Computed values

Cs3W2Si2N8 (space group Pmm2); r²SCAN; ρ: 5.51 g/cm3; energy relative to competing phases: 146 meV atom⁻¹; E_coh per atom: 5.10 eV atom⁻¹; electronic DOS g(EF): 0.20 per eV per atom
orthorhombic Re5WHf2Y (space group C2221, #20); r²SCAN; ρ: 16.18 g/cm3; energy relative to competing phases: 22 meV atom⁻¹; E_coh per atom: 7.26 eV atom⁻¹; electronic DOS g(EF): 0.70 per eV per atom
cubic ReAg3O4Te (space group P213, #198); r²SCAN; ρ: 6.21 g/cm3; energy relative to competing phases: 44 meV atom⁻¹; E_coh per atom: 4.22 eV atom⁻¹
tetragonal Al2Si8C7N3 (space group P-4m2, #115); r²SCAN; ρ: 3.29 g/cm3; E_coh per atom: 6.17 eV atom⁻¹; electronic DOS g(EF): 0.073 per eV per atom
tetragonal Ta4N5 (space group I4/m, #87); r²SCAN; ρ: 13.12 g/cm3; energy relative to competing phases: 52 meV atom⁻¹; E_coh per atom: 7.47 eV atom⁻¹; electronic DOS g(EF): 0.16 per eV per atom
rhombohedral AgTi2C (space group R-3m, #166); r²SCAN; ρ: 6.33 g/cm3; E_coh per atom: 5.49 eV atom⁻¹; electronic DOS g(EF): 0.662 per eV per atom
trigonal W2AlTlO8 (space group P-3m1, #164); r²SCAN; ρ: 6.07 g/cm3; energy relative to competing phases: 18 meV atom⁻¹; E_coh per atom: 6.06 eV atom⁻¹
trigonal Si3AsH6 (space group P-3, #147); r²SCAN; ρ: 1.11 g/cm3; energy relative to competing phases: 35 meV atom⁻¹; E_coh per atom: 3.08 eV atom⁻¹